- Ba1 Mo1 O8 P2 (space group P-1), (110) facet, terminated by O over O: r²SCAN+U atom-projected moment m of the Mo atoms closest to the surface 1.10 μ_B
- La2Ni2In (space group Pbam), (110) surface, ending in In over Ni: DFT-r2SCAN specific surface energy 0.95 J/m^2
- Sc1 Si1 Te3 (space group P-31m), self-trapped electron polaron: r²SCAN+rVV10 (remark: no self-trapped carrier was found) self-trapping energy 0.00 eV
- Cu2 O3 Sr1 (space group Cmmm), (001) facet, terminated by a half-occupied layer of Sr over Cu2O3: DFT-r2SCAN isotropic surface stress f (tensile positive) -0.2 N/m
- Bi1 I3 (space group P-31m), Zr substitutional on Bi: r²SCAN+rVV10 with HSE06 band edges emission linewidth at 300 K for hole capture by the 0 charge state 0.28 eV
- NiPd3Si4 (space group P21/m): DFT-r2SCAN shortest Ni–Si bond length 2.34 angstrom, shortest Pd–Si bond length 2.37 angstrom
- olivine-type Mg2SiS4 (space group Pnma): DFT-r2SCAN energy above hull (E_hull) 0.0 meV/atom, E_coh per atom 4.17 eV per atom, density 2.43 g/cm^3
- CuAu-ordered GaAlN2, (100) facet, terminated by GaN over AlN, from the bulk band edges: DFT-r2SCAN IP 6.36 eV
- 4H-ZnS (space group P63mc), (10-10) surface, ending in ZnS over Zn2S2, from the bulk band edges: DFT-r2SCAN IP 6.35 eV; vs observed: ZnS (phase not stated): ionisation energy = 7.5 eV
- ZnSn2O5 (space group Cmcm), O vacancy, site 8f at 0 0.05 0.11, in the growth that favours it most: r²SCAN with HSE06 band edges ΔEf(q = +2) with the Fermi energy at the VBM -3.23 eV, ΔEf(q = 0) with the Fermi energy at the VBM 0.89 eV
- Hf1 O6 Rb2 Sb2 (space group C2/m): r²SCAN+rVV10 volume 20.1 A^3/atom
- Ge2Se3S (space group Cm), (20-1) surface, ending in Se over S, from the bulk band edges: r²SCAN+rVV10 IP 6.09 eV
- Ni1 P3 Si3 (space group P21), (010) facet, terminated by a half-occupied layer of Si over P and, on the other side, terminated by a half-occupied layer of Si over Si and 2 Si: DFT-r2SCAN averaged surface energy E_surf 0.74 J/m^2, mean direction-averaged surface stress (tensile positive) 0.7 N/m
- Ru1 Y3 (space group Pnma), (001) facet, terminated by 2 Y over Y: DFT-r2SCAN E_vac − EF 2.87 eV
- Ag2 F8 Na1 Tc1 (space group P2/m): r²SCAN+rVV10 net spin moment 0.00 μ_B/atom
- In2 Pb1 S4 (space group Pnma), (101) facet, terminated by S over In, from the bulk band edges: DFT-r2SCAN EA 5.11 eV